{"compound": "Cu₃Ni₄", "space_group": "I4/mmm", "system": "in the Zn₄Cu₃ lattice", "method": "HSE12s", "remark": "doubtful: it relaxed to a cell whose proportions differ from the given one's by over 8%", "density of states within about 0.2 eV of the Fermi level [states/eV per atom]": 0.274, "spin polarisation near the Fermi level [%]": -11.00, "largest spin moment on one atom [μB]": 1.018}
{"compound": "Co₃Nb₃GeSi₂", "space_group": "P6̄", "method": "r2SCAN meta-GGA", "computed band gap [eV]": 0.00}
{"compound": "Ba2AlGaSn2H2", "space_group": "P3m1", "system": "+0.75% uniaxial strain along [0001]", "method": "HSE06 hybrid DFT", "computed smallest direct gap [eV]": 1.039}
{"compound": "C10H6Cl2N2O4", "space_group": "P-1", "method": "HSE06+D3(BJ)", "computed band gap [eV]": 2.42}